Computed values

With optB88-vdW//rev-vdW-DF2, we obtain for Ru(cyclo[CCH2CH2CHCHCH2CH2CH]) adspecies on the (0001) surface of ruthenium (remark: the same calculation in rev-vdW-DF2 missed its lab check) a formation energy with Ru(s), CH4(g) and H2(g) as reference states of 7.44 eV. With hybrid DFT (HSE06), we obtain for the O2 interstitial in melt-quenched amorphous InGaZnO4 (quench rate: 3 K/ps) (relative to O2 gas with E_F at the conduction band minimum, for a void-adjacent site whose q = 0 configuration is triplet O2 with neither O metal-bound) (remark: a learned potential made the glass; not checked against measurements, and a related check on crystals missed; without dispersion; one site in one model) a defect formation energy, q = 0 of 0.80 eV, a defect formation energy, q = -1 of 0.36 eV and a defect formation energy, q = -2 of 0.23 eV. With r²SCAN+rVV10//rev-vdW-DF2, we obtain for Rh(C2H4)Cp adsorbed on Rh(111) (remark: the same calculation in rev-vdW-DF2 missed its lab check; the slab's lower magnetic state isn't used) a formation energy with Rh(s), CH4(g) and H2(g) as reference states of 6.75 eV. Calculations on CHCHC adsorbed on Ir(111) with rev-vdW-DF2 (remark: this method missed its lab check) yield a ΔE_f [CH4(g)/H2(g) reference] of 2.91 eV. With rev-vdW-DF2, we obtain for the CHCCC adsorbate on Mo(110) (remark: this method missed its lab check) a ΔE_f [CH4(g)/H2(g) reference] of 3.58 eV.